Calculations on N on O's site next to a vacancy of O in rutile GeO2 (P42/mnm) (charge 0, spin 1/2, about C2v symmetry, nucleus: O with 3 Ge at 1.87 to 1.93 Å, 3.99 Å from the atom with the most spin, mean of 4 alike) with r2SCAN on HSE06 geometries (remark: this charge is never the stable one) yield a quadrupole coupling eQVzz/h of ¹⁷O of 7.62 MHz and a net spin on the atom (in its Voronoi cell) of 0.018 electrons.
With r2SCAN on HSE06 geometries, we obtain for a pair made of B substituting for Si and a Si-on-Hf antisite defect in HfSiO₄ (#141) (charge 0, spin 1/2, about C1 symmetry, nucleus: O with 1 Si at 1.68 Å and 1 Hf at 2.49 Å, with the most spin) (remark: a lower, rearranged state exists; the sign means little, as η is near 1) a quadrupole coupling eQVzz/h of ¹⁷O of 10.8 MHz.
With r2SCAN on HSE06 geometries, we obtain for Ag substituting for Hf in monoclinic HfO₂ (charge 0, spin 1/2, about C1 symmetry, nucleus: O with 3 Hf at 2.07 to 2.15 Å, 2.68 Å from the atom with the most spin) a quadrupole coupling eQVzz/h of ¹⁷O of 1.01 MHz and a net spin on the atom (in its Voronoi cell) of 0.029 electrons.
Calculations on Pd substituting for Al in alpha-Al₂O₃ (charge -1, spin 1, about C3 symmetry, nucleus: O with 4 Al at 1.82 to 2.01 Å, 4.22 Å from the atom with the most spin, mean of 3 alike) with DD-PBE0 on HSE06 geometries (remark: the sign means little, as η is near 1) yield a quadrupole coupling eQVzz/h of ¹⁷O of 2.19 MHz.
Calculations on vanadium substituting for Zr in m-ZrO₂ (charge 0, spin 1/2, about C1 symmetry, nucleus: O with 3 Zr at 2.14 to 2.34 Å and 1 V at 2.23 Å, 2.23 Å from the atom with the most spin) with r2SCAN on HSE06 geometries yield a quadrupole coupling eQVzz/h of ¹⁷O of -1.52 MHz and a net spin on the atom (in its Voronoi cell) of 0.005 electrons.
Calculations on a pair made of Hf substituting for Y and N substituting for O in C-type Y₂O₃ (charge +1, spin 1/2, on the Y site with 6 O at a mean 2.28 Å, about C1 symmetry, nucleus: O with 1 Hf at 2.17 Å and 3 Y at 2.30 to 2.33 Å, 2.77 Å from the atom with the most spin) with r2SCAN on HSE06 geometries yield a quadrupole coupling eQVzz/h of ¹⁷O of 1.35 MHz and a net spin on the atom (in its Voronoi cell) of 0.042 electrons.
With r2SCAN on HSE06 geometries, we obtain for a pair made of C substituting for O and S substituting for O in low quartz (SiO₂) (charge +1, spin 1/2, about C1 symmetry, nucleus: O with 2 Si at 1.58 to 1.63 Å, 3.98 Å from the atom with the most spin) a quadrupole coupling eQVzz/h of ¹⁷O of -5.11 MHz and a net spin on the atom (in its Voronoi cell) of 0.012 electrons.
With r2SCAN on HSE06 geometries, we obtain for a pair made of N substituting for O and a Mg vacancy in periclase (MgO) (charge -1, spin 1, about C2v symmetry, nucleus: O with 6 Mg at 2.10 to 2.11 Å, 5.93 Å from the atom with the most spin, mean of 2 alike) a quadrupole coupling eQVzz/h of ¹⁷O of -0.16 MHz and a net spin on the atom (in its Voronoi cell) of 0.003 electrons.
With HSE06 hybrid DFT, we obtain for Al on Zr's site next to a vacancy of O in HfZrO4 (Pc) (polar orthorhombic phase, Hf and Zr in alternate (001) planes, charge 0, spin 1/2, on the O site with 2 Hf and 2 Zr at a mean 2.19 Å, about C1 symmetry, nucleus: O with 2 Hf at 2.11 to 2.19 Å and 2 Zr at 2.19 to 2.36 Å, 4.11 Å from the atom with the most spin) (remark: the sign means little, as η is near 1) a quadrupole coupling eQVzz/h of ¹⁷O of 1.27 MHz and a field-gradient asymmetry η of 0.98.
With r2SCAN on HSE06 geometries, we obtain for a pair made of Ge substituting for Ga and N substituting for O in monoclinic Ga₂O₃ (charge +1, spin 1/2, on the Ga site with 4 O at a mean 1.84 Å and the O site with 3 Ga at a mean 1.87 Å, about C1 symmetry, nucleus: O with 3 Ga at 1.84 to 1.94 Å, 2.93 Å from the atom with the most spin) a quadrupole coupling eQVzz/h of ¹⁷O of 5.91 MHz and a net spin on the atom (in its Voronoi cell) of 0.033 electrons.
With r2SCAN on HSE06 geometries, we obtain for Os on Ti's site in rutile TiO2 (P42/mnm) (charge +2, spin 1, about C2h symmetry, nucleus: O with 1 Os at 1.95 Å and 2 Ti at 2.00 to 2.01 Å, 1.95 Å from the atom with the most spin, mean of 2 alike) a quadrupole coupling eQVzz/h of ¹⁷O of -3.59 MHz and a net spin on the atom (in its Voronoi cell) of 0.142 electrons.